| compound | space group | case | measured | method | remark | result |
|---|---|---|---|---|---|---|
| CoFe intermetallic | P2/c | - | Fe0.5Co0.5 (B2, Pm-3m): ordered moment = 3 μB (for Fe, ordered alloy, approximate value, polarised neutron diffraction) | r²SCAN | - | mean density of states in a window of roughly ±0.2 eV centred on E_F 0.577 states/eV per atom; spin polarisation near the Fermi level -54.56 %; highest spin moment of any atom 2.788 μ_B |
| NbO2 (niobium oxide) | C2/m | (0 0 1) facet, t_film = 18.9 Å | - | r²SCAN | - | mean density of states in a window of roughly ±0.2 eV centred on E_F 0.361 states/eV per atom |
| WIrO4 (tungsten iridium oxide) | Cmmm | (1 0 0) facet, t_film = 6.6 Å | - | r²SCAN | - | mean density of states in a window of roughly ±0.2 eV centred on E_F 0.543 states/eV per atom |
| VRuO4 (vanadium ruthenium oxide) | P21/c | (0 1 0) facet, t_film = 4.7 Å | - | LDA | - | mean density of states in a window of roughly ±0.2 eV centred on E_F 0.682 states/eV per atom |
| hexagonal MnNiGe | - | - | - | PBE | - | mean density of states in a window of roughly ±0.2 eV centred on E_F 0.689 states/eV per atom; spin polarisation near the Fermi level -16.04 %; highest spin moment of any atom 2.773 μ_B |
| Cr2CN | P-3m1 | - | - | PBEsol | - | mean density of states in a window of roughly ±0.2 eV centred on E_F 0.944 states/eV per atom; spin polarisation near the Fermi level 26.66 %; highest spin moment of any atom 0.403 μ_B |
| Li3Ga2 | R-3m | (0001) surface, 18.4 Å film | - | PBEsol | - | mean density of states in a window of roughly ±0.2 eV centred on E_F 0.348 states/eV per atom |
| PdSi (palladium silicide) | P4/nmm | (0 0 1) facet, t_film = 5.0 Å | - | r²SCAN | doubtful | mean density of states in a window of roughly ±0.2 eV centred on E_F 0.265 states/eV per atom |
| ordered MoAs0.5P0.5 | Pmn21 | (1 0 0) facet, t_film = 4.9 Å | - | PBEsol | - | mean density of states in a window of roughly ±0.2 eV centred on E_F 0.598 states/eV per atom |
| TiNiGe2 | Pmn21 | - | - | PBEsol | - | mean density of states in a window of roughly ±0.2 eV centred on E_F 0.487 states/eV per atom |
| NbSe2 (niobium selenide) | P63/mmc | ultrathin sheet, 1-layer-thick film | - | LDA | - | mean density of states in a window of roughly ±0.2 eV centred on E_F 0.904 states/eV per atom |
| Co2GaAs (cobalt gallium arsenide) | - | (001) slab, thickness: approx. 9 Å, indexing: ordered cell, substitution: Fe for outermost Co | - | PBEsol | - | mean density of states in a window of roughly ±0.2 eV centred on E_F 0.918 states/eV per atom; spin polarisation near the Fermi level -42.20 %; highest spin moment of any atom 2.254 μ_B |
| Si2CGe | Pmn21 | - | - | LDA | - | mean density of states in a window of roughly ±0.2 eV centred on E_F 0.132 states/eV per atom |
| Co2NiSi6 (cobalt nickel silicide) | P-3m1 | - | - | PBEsol | - | mean density of states in a window of roughly ±0.2 eV centred on E_F 0.227 states/eV per atom |
| PtAg3Cu4 intermetallic | R3m | (11-20) facet, t_film = 6.8 Å | - | LDA | - | mean density of states in a window of roughly ±0.2 eV centred on E_F 0.316 states/eV per atom |
| AlB2-type ScB2 | P6/mmm | (10-11) facet, t_film = 10.7 Å | - | BLYP | - | mean density of states in a window of roughly ±0.2 eV centred on E_F 0.344 states/eV per atom |
| beta-MoB | Cmcm | (0 0 1) facet, t_film = 7.7 Å | - | r²SCAN | - | mean density of states in a window of roughly ±0.2 eV centred on E_F 0.618 states/eV per atom |
| WN (tungsten nitride) | - | (10-10) slab, about 8 Å thick, with tantalum in place of the outermost tungsten | - | r²SCAN | - | mean density of states in a window of roughly ±0.2 eV centred on E_F 0.603 states/eV per atom |
| ZrSnS2Se2 | Cm | - | - | PBE+D3(BJ) | - | mean density of states in a window of roughly ±0.2 eV centred on E_F 0.184 states/eV per atom |
| MnPdGe (manganese palladium germanide) | P-62m | (10-10) facet, t_film = 10.2 Å | - | PBEsol | - | mean density of states in a window of roughly ±0.2 eV centred on E_F 0.470 states/eV per atom; spin polarisation near the Fermi level -35.03 %; highest spin moment of any atom 3.567 μ_B |
| BaSi (barium silicide) | Cmcm | - | - | r2SCAN+SOC | - | mean density of states in a window of roughly ±0.2 eV centred on E_F 0.249 states/eV per atom |
| Mn2FeSn intermetallic | Ama2 | (1 0 0) facet, t_film = 4.2 Å | - | RPBE | - | mean density of states in a window of roughly ±0.2 eV centred on E_F 0.932 states/eV per atom; spin polarisation near the Fermi level -58.71 %; highest spin moment of any atom 3.556 μ_B |
| hexagonal close-packed Ni | - | (0001) facet, t_film = 4.0 Å | - | WC | - | mean density of states in a window of roughly ±0.2 eV centred on E_F 1.777 states/eV per atom; spin polarisation near the Fermi level -79.69 %; highest spin moment of any atom 0.697 μ_B |
| HfSeTe | P3m1 | ultrathin sheet, 1-layer-thick film | - | LDA | - | mean density of states in a window of roughly ±0.2 eV centred on E_F 0.244 states/eV per atom |